DFT results

Formula & Symmetry & Case & Functional & Remark & Result \\
\hline
ordered Hf₀.₈₇₅Zr₀.₁₂₅O₂ & P-1, no. 2 & Al_Hf center, most favourable growth environment for this defect, position 2i, (x, y, z) = (0.33, 0.09, 0.97) & r²SCAN with HSE06 band edges & - & formation energy (charge 0, Fermi level at VBM) 2.62 eV; formation energy (charge -1, Fermi level at VBM) 3.74 eV \\
BaLaAgSe₂S & Cmcm, no. 63 & Gd_La center, in the growth environment that most promotes this defect & r²SCAN+rVV10 with HSE06 band edges & - & formation energy (charge 0, Fermi level at VBM) -0.03 eV \\
SrLaInO₄ & Pca2₁, no. 29 & Ho_La center, in the growth environment that most promotes this defect & r²SCAN with HSE06 band edges & - & formation energy (charge 0, Fermi level at VBM) 0.46 eV \\
Te & R-3, no. 148 & Sb_Te center, in the growth environment that most promotes this defect & r²SCAN+rVV10 with HSE06 band edges & further charges may be stable & formation energy (charge -1, Fermi level at VBM) 0.77 eV \\
Sc₆WO₁₂ & R-3, no. 148 & W_Sc center, in the growth environment that most promotes this defect & r²SCAN with HSE06 band edges & - & formation energy (charge +3, Fermi level at VBM) -9.40 eV; formation energy (charge +2, Fermi level at VBM) -5.92 eV; formation energy (charge +1, Fermi level at VBM) -2.30 eV; formation energy (charge 0, Fermi level at VBM) 1.89 eV; formation energy (charge -2, Fermi level at VBM) 10.38 eV; formation energy (charge -3, Fermi level at VBM) 14.95 eV \\
BaTiO3 & C2221 & Nb on Ti's site, site 4a at 0.03 0 0, in the growth that favours it most & r²SCAN with HSE06 band edges & further charges may be stable & formation energy (charge +1, Fermi level at VBM) -3.06 eV; formation energy (charge 0, Fermi level at VBM) 0.44 eV \\
Y₂Mo₃O₁₂ & Pba2, no. 32 & Oᵢ center, in the growth environment that most promotes this defect & r²SCAN with HSE06 band edges & - & formation energy (charge +2, Fermi level at VBM) 0.33 eV; formation energy (charge +1, Fermi level at VBM) 0.84 eV \\
ordered Mg₀.₂₅Cd₀.₇₅Te & I-42m, no. 121 & Cdᵢ center, in the growth environment that most promotes this defect & r²SCAN+rVV10 with HSE06 band edges & further charges may be stable & formation energy (charge +2, Fermi level at VBM) -1.01 eV; formation energy (charge +1, Fermi level at VBM) 0.56 eV; formation energy (charge 0, Fermi level at VBM) 2.02 eV \\